AuNi5Te8 (I-4m2), Pt on the Ni site (4-fold site), 1 of 10 replaced / HSE06 / substitution energy -0.49 eV
La2Cu2O5 (Pbam), Na substituting for La, 1 in 8 / PBEsol / density of states within about 0.4 eV of the Fermi energy 0.227 states/eV per atom
ScBi2S4Cl (C2/m), (010) surface, t_film = 5.9 Å / r²SCAN / surface energy σ 0.81 J/m^2
Ti2IrGe2 (P4/mnc), (100) surface, t_film = 12.8 Å / PBEsol / density of states within about 0.2 eV of the Fermi energy 0.641 states/eV per atom
Hf3Cu (P4/mmm), (110) surface, t_film = 6.6 Å / r²SCAN / E_vac − EF 3.94 eV
LaPtPdGa2 (P4/nmm), (100) surface, t_film = 6.5 Å / mBEEF / density of states within about 0.2 eV of the Fermi energy 0.538 states/eV per atom
A15 V3Au, La on the vanadium site, 1 of 24 replaced / r²SCAN / a 4.906 Å / mean distance between the dopant and its 14 nearest neighbours 2.992 Å / volumetric strain based on volume per atom 4.116 %
Ba2Pt3ZnSi4 (P-4m2), neutral Si self-interstitial, simulation box of 30 atoms / r²SCAN / maximum change in position of a host atom 0.825 Å
CdSn4Se5 (I4/m) / HSE06 (remark: doubtful: the cell's symmetry or starting geometry may have kept it from a lower structure) / calculated bandgap 0.34 eV
ScRhNi2B (P4/mmm), neutral B monovacancy, 30-site supercell, all Δμ = 0 relative to the elemental phases / PBEsol / formation energy -0.69 eV
La3ZnAl3Si2 (P-62m), (10-10) surface, 6.2 Å film / HISS / calculated bandgap 0.00 eV
Ta5Pd (P4/mmm) / mTASK / density of states within about 0.4 eV of the Fermi energy 0.842 states/eV per atom
MgCd2ZnS4 (R3m), (11-20) surface, t_film = 6.0 Å / PBEsol / E_vac − E_VBM 6.00 eV
Ba4As2O (I4mm) / r²SCAN / a 5.130 Å / length of lattice vector c 17.56 Å / crystal density 5.140 g/cc / mean distance to the closest neighbouring atom 2.887 Å / shortest interatomic distance 2.588 Å
MgSnGe2O6 (C2/c), (001) surface, t_film = 5.4 Å / HISS / E_vac − E_VBM 7.37 eV
CdI2 (P-3m1), 2D sheet, N = 3 layers / rVV10 / reciprocal of the direction-averaged inverse hole effective mass 0.598 m_e